First-principles data

1. CoPtNi$_{2}$Al$_{4}$ (I4/mmm), indium substitutional on aluminum, 1 in every 16 substituted: GGA-PBEsol D(E) averaged from about 0.4 eV below to about 0.4 eV above E$_{F}$ 0.504 states/eV per atom, spin polarization near E$_{F}$ -12.25 %, total spin magnetic moment of the cell 3.293 μB, maximum local spin moment 0.725 μB